crystal, system, method, remark, result
"Si(100)-(2×1) where each dimer bears one NH2 on one atom and one H on the other, the NH2 all on the same side of the row", "recoil ejection of Si from the surface, Si launched straight out along the surface normal, 4×Si-Si bonds, 3.49 Å under the highest atom, A = 1.18 nm², T = 0 K", RPBE on r2SCAN geometries, the same calculation in r2SCAN missed its lab check on differences between elements' cohesive energies, energy cost of removing a neutral silicon atom with all atomic positions fixed 8.11 eV
"initially bare monoclinic HfO2(-111), then modified (O replaced by 2 F: 10.7 per nm²)", "recoil ejection of HfF5 from the surface, kick along the outward normal to the group HfF5 as a whole with ligands that it shared with its neighbours, which has 2 Hf-F and 3 F-Hf bonds to the surface and whose Hf lies 1.89 Å below the highest atom, 1.31 nm² cell at 0 K", PBEsol on r2SCAN geometries, not checked against measurements, unrelaxed removal energy of neutral HfF5 (all atoms fixed) 12.89 eV
(110)-oriented molybdenum with 14.3 × 10¹⁴ sulfur atoms/cm² added to its bare surface, "recoil ejection of S from the surface, outermost S coordinated to 1 Mo of the surface, kicked straight out along the normal, lateral cell area 0.84 nm², 0 K", r2SCAN, this method missed its lab check on differences between elements' cohesive energies, energy cost of removing a neutral sulfur atom with all atomic positions fixed 4.64 eV
(101)-oriented α-cristobalite SiO2 with surface fluorine at an areal density of 4.9 × 10¹⁴ cm⁻², "recoil ejection of Si from the surface, outward normal impulse on the silicon atom, bound to the surface via 4 oxygen neighbors and recessed 2.44 Å from the highest atom, 1.63 nm² simulation cell at 0 K", PBEsol on r2SCAN geometries, not checked against measurements, energy cost of removing a neutral silicon atom with all atomic positions fixed 21.97 eV
H:Si0.5Ge0.5(100)-2×1 with one terminal H on each of the two atoms of every dimer, "recoil ejection of Ge from the surface, kick along the outward normal to Ge, 3 Ge-Ge and 1 Ge-Si bonds to the surface, 2.66 Å below the highest atom, 1.22 nm² cell at 0 K", HSE06 on r2SCAN geometries, not checked against measurements, energy cost of removing a neutral germanium atom with all atomic positions fixed 7.91 eV
"β-Si3N4(0001) with 6.0 NH2 and 6.0 NH per nm², then modified (NH2 replaced by Br: 0.7 per nm²)", "recoil ejection of Br from the surface, Br knocked outward at 0° to the surface normal, starting 0.28 Å below the highest atom, 1 Br-Si bond to the substrate, 1.50 nm² supercell at 0 K", r2SCAN+rVV10 on r2SCAN geometries, not checked against measurements, energy cost of removing a neutral bromine atom with all atomic positions fixed 4.52 eV
clean TiN(100) after replacing N with 3 F at 2.8 nm⁻², "recoil ejection of F from the surface, outward normal impulse on the fluorine atom, bound to the surface via 4 titanium neighbors and recessed 2.13 Å from the highest atom, 0.71 nm² simulation cell at 0 K", r2SCAN, not checked against measurements, energy cost of removing a neutral fluorine atom with all atomic positions fixed 6.17 eV
dimerized Ge(100) (2×1) with a single H chemisorbed on every dimer atom, "recoil ejection of H from the surface, θ = 25° from the outward normal, φ random over open azimuths, highest atom H bound to the surface by 1 H-Ge bond, 1.28 nm² cell, T = 0 K", r2SCAN+rVV10 on r2SCAN geometries, the same calculation in r2SCAN missed its lab check on differences between elements' cohesive energies, energy cost of removing a neutral hydrogen atom with all atomic positions fixed 3.17 eV
(110)-oriented GaAs with 3.0 × 10¹⁴ chlorine atoms/cm² added to its bare surface, "recoil ejection of GaCl from the surface, outward-normal kick to the whole GaCl group incl. shared ligands, 3 Ga-As and 1 Cl-Ga bonds to the surface, Ga 1.91 Å below the highest atom, 1.35 nm² cell, 0 K", RPBE on r2SCAN geometries, not checked against measurements, unrelaxed removal energy of neutral GaCl (all atoms fixed) 3.53 eV
adsorbate-free Al(110), "recoil ejection of Al from the surface, Al launched straight out along the surface normal, 11×Al-Al bonds, 1.28 Å under the highest atom, A = 0.90 nm², T = 0 K", r2SCAN+rVV10 on r2SCAN geometries, the same calculation in r2SCAN missed its lab check on differences between elements' cohesive energies, energy cost of removing a neutral aluminum atom with all atomic positions fixed 4.49 eV
bare amorphous InGaZnO4 plus 6.0 HCl/nm², "recoil ejection of ZnCl from the surface, outward normal recoil direction for the entire ZnCl unit, held by 1 Zn-O and 2 Zn-Cl bonds to the surface, Zn 1.76 Å below the uppermost atom, 1.16 nm² slab at 0 K", r2SCAN, not checked against measurements; a learned potential made the glass, unrelaxed removal energy of neutral ZnCl (all atoms fixed) 6.23 eV
(0001)-oriented ruthenium with 1.3 × 10¹⁴ oxygen atoms/cm² added to its bare surface, "recoil ejection of RuO from the surface, kick along the outward normal to the group RuO as a whole with ligands that it shared with its neighbours, which has 9 Ru-Ru and 2 O-Ru bonds to the surface and whose Ru lies 1.09 Å below the highest atom, 0.76 nm² cell at 0 K", r2SCAN+rVV10 on r2SCAN geometries, the same calculation in r2SCAN missed its lab check on differences between elements' cohesive energies, unrelaxed removal energy of neutral RuO (all atoms fixed) 10.46 eV
(111)-oriented copper with 13.7 × 10¹⁴ sulfur atoms/cm² added to its bare surface, "recoil ejection of S from the surface, momentum imparted along the outward normal to the topmost atom, S, held to the surface by 4 S-Cu bonds, 0.66 nm² surface cell at 0 K", RPBE on r2SCAN geometries, the same calculation in r2SCAN missed its lab check on differences between elements' cohesive energies, energy cost of removing a neutral sulfur atom with all atomic positions fixed 5.82 eV
"chlorinated rutile TiO2(110), with 2.6 terminal Cl and 2.6 bridging Cl per nm²", "recoil ejection of O from the surface, kick along the outward normal to the O atom, which has 2 O-Ti bonds to the surface and lies 1.26 Å below the highest atom, 1.15 nm² cell at 0 K", r2SCAN, not checked against measurements, energy cost of removing a neutral oxygen atom with all atomic positions fixed 7.87 eV